Simulation summary

crystal; symmetry; system; theory; remark; result
gas-phase silyl group transfer between HfI₄ and SiHCl₃ producing Hf(SiCl₃)I₃ and HI; -; -; ωB97X-D3(BJ); an atom bridges the metal and another atom in the product; "molar reaction entropy ΔrS at T = 298 K and p = 1 bar 2.7 J/(mol K); ZPE contribution to the enthalpy of reaction -9.5 kJ mol⁻¹"
NbAl3; I4/mmm; Sn on Al's site, the lowest of the inequivalent sites; r2SCAN; not checked against measurements; dissolution energy of Sn with elemental bulk Sn and Al as reference states 0.83 eV
adsorbed CH₃CC on Al-terminated NiAl(100); -; -; RPBE//rev-vdW-DF2; the same calculation in rev-vdW-DF2 missed its lab check; formation energy relative to CH₄(g) and H₂(g) 3.76 eV
SiClF₃* → SiClF₂* + F* elementary reaction on Si-terminated ZrSi₂ ((021) facet, axes c < a < b); -; -; harmonic transition-state theory on RPBE//rev-vdW-DF2; "the saddle is mainly another motion than the bond's breaking; the reactant is unbound in this method, so this means little"; "log10 of the forward rate coefficient in s⁻¹ at 200 °C 5.2; log10 of the forward rate coefficient in s⁻¹ at 300 °C 6.3; log10 of the forward rate coefficient in s⁻¹ at 400 °C 7.1"
baddeleyite-type HfO₂; -; Sn_Hf–Va_O complex, charge -2, on the O site with 3 Hf at 2.04 to 2.14 Å, atom: Sn with 4 O at 2.16 to 2.60 Å, part of the defect; r2SCAN; the vacancy's electrons may be shared out unevenly; net Bader charge on Sn in the ground state 0.79 e
α-Al₂O₃; -; Ca_Al–N_O complex, charge +1, spin 1/2, about C1 symmetry, nucleus: Al with 4 O at 1.75 to 2.13 Å and 1 N at 1.88 Å, 1.88 Å from the atom with the most spin; PBEsol on HSE06 geometries; this charge is never the stable one; "²⁷Al nuclear quadrupole coupling constant (NQCC) 8.53 MHz; local spin population from Voronoi analysis 0.000 electrons"
cleavage of the In-O bond in In(OH)₂(H₂O)-OSi(OH)₃ (a model cluster for In silicate) by aqueous HCl; -; 3 further explicit waters, etchant at 1 mol/L, its parts already together, a path on which the metal first binds the new group; PBE0-D3(BJ)/SMD//B3LYP-D4; "this method missed its lab check; includes the metal's uptake of water; the metal may hold too few waters; forms with a further bridge, which can be much lower, were left out"; ΔG(separated reactants → product complex) at 25 °C -78.7 kJ mol⁻¹
hydroxylated anatase TiO2(001), with 4.7 terminal OH per nm²; -; "C atom (in C8H19O3Ti; bonded to O and 3 C; one of 2 alike) of the adsorbed product of the step O-Ti(OtBu)3* + H2O → O-Ti(OH)(OtBu)2* + tBuOH (earlier: Ti(OtBu)4 binds at O-H and loses OtBu as tBuOH), coverage 0.78 per nm²"; HSE06 ΔSCF on r2SCAN+rVV10 geometries; "its lab check passed, but had no case like this; the real surface's full reconstruction is left out; the product may have lower forms"; C 1s core ionization energy (relative to the vacuum level of the surface with no adsorbate, calibrated using one experimental peak) 292.01 eV
monoclinic ZrO₂; -; N_O–Ta_Zr complex, charge -1, spin 1/2, on the O site with 4 Zr at a mean 2.21 Å, about C1 symmetry, nucleus: Zr with 7 O at 2.05 to 2.29 Å, 3.48 Å from the atom with the most spin; DD-PBE0 on HSE06 geometries; "hardly checked against measurements for such a metal; the isotropic part lacks core polarization"; axial hyperfine parameter b of ⁹¹Zr (defined by A∥ = a + 2b) 0.55 MHz
W; Pm3̄n, No. 223; bromine diffusing interstitially, at the highest saddle for diffusion in three dimensions, Br next to 5 W, host W displaced off the lattice sites; r2SCAN; rough, from a coarse k-mesh; V_rel 23.4 Å^3
MoP; P6̄m2, No. 187; Nb solute, rich limits set by the pure elements or spontaneous vacancies, ignoring other compounds; RPBE on r2SCAN geometries; not checked against measurements; "equilibrium activation energy for diffusion by the interstitial mechanism, relative to its most stable site (Mo-rich limit) 8.23 eV; equilibrium activation energy for diffusion by the interstitial mechanism, relative to its most stable site (P-rich limit) 9.49 eV"
amorphous indium gallium zinc oxide with an atomic ratio of In:Ga:Zn = 2:3:1; -; "O atom (bonded to 2 In and 1 Ga; 2.40 Å from the defect) at an O vacancy holding two H (charge 0; as two H on metals; the missing O was bonded to 2 In and 2 Ga; nearest metals Ga at 2.2 Å, In at 2.3 Å, In at 2.4 Å, Ga at 2.5 Å and In at 3.4 Å)"; LAK on r2SCAN geometries; "such values missed their lab check; a learned potential made the glass"; C_Q(¹⁷O) 5.35 MHz
α-SiO₂(0001) (quartz) bearing 9.7 geminal Si-OH groups per nm²; -; ordered monolayer of the aminosilane C10H12F5NSi (O-H* + R-SiMe2(NMe2) → O-SiMe2R* + HNMe2, R = pentafluorophenyl), 1.95 molecules per nm², 2 per cell; optB88-vdW on rev-vdW-DF2 geometries; not checked against measurements; reaction energy per molecule relative to the uncoated surface and gas-phase molecules (negative = favorable) -1.10 eV
decomposition of surface-bound SiHCl₂ to surface-bound SiHCl and chlorine adatom on Rh(100); -; -; harmonic transition-state theory on rev-vdW-DF2; "this method missed its lab check on barriers; further bonds break past the saddle"; "log10 of the forward rate coefficient in s⁻¹ at 200 °C 12.3; log10 of the forward rate coefficient in s⁻¹ at 300 °C 12.3; log10 of the forward rate coefficient in s⁻¹ at 400 °C 12.3; log10 of the backward rate constant in site⁻¹ s⁻¹ at 300 °C and unit coverages 4.8"
Ga–O scission by 2 HF(aq) in the Ga(OH)₂(H₂O)-OGa(OH)₂(H₂O) cluster representing Ga₂O₃; -; 3 further explicit waters, etchant at 1 mol/L, its parts already together, a path on which the metal first binds the new group; LC-ωPBE-D3(BJ)/SMD//B3LYP-D4; "this method missed its lab check; includes the metal's uptake of water; the metal may hold too few waters; forms with a further bridge, which can be much lower, were left out"; "free energy of the pre-reaction complex with respect to the isolated reactants at 25 °C -20.7 kJ mol⁻¹; ΔG of TS1 for Ga-F bond formation at 25 °C with respect to the separate reactants -2.8 kJ mol⁻¹; Gibbs energy change at 25 °C from the separated reactants to the first intermediate (bond uncleaved, metal bearing a new group other than water) -43.3 kJ mol⁻¹; ΔG_TS2 relative to the free reactants (Ga-F bond forming, T = 25 °C) -19.2 kJ mol⁻¹; ΔG‡ for Ga-O bond cleavage via TS3 measured from the separated reactants at 25 °C -16.8 kJ mol⁻¹"
β-Ga₂O₃; -; Se_O defect, on the O site with 3 Ga neighbours at a mean 1.91 Å, net spin 1 μB at charge +3 and 0 μB at charge +2; DD-r2SCAN; "one charge is never the lowest (negative U); such values missed their lab check"; "Franck–Condon shift dFC in charge state +3, from the geometry of charge state +2 1.11 eV; Huang–Rhys factor in charge state +3, starting from the geometry of charge state +2 37; effective vibrational quantum ħΩ at charge +3 along the generalized coordinate Q between charge states +3 and +2 24 meV; Franck–Condon shift dFC in charge state +2, from the geometry of charge state +3 1.29 eV; Huang–Rhys factor in charge state +2, starting from the geometry of charge state +3 40; effective vibrational quantum ħΩ at charge +2 along the generalized coordinate Q between charge states +3 and +2 28 meV"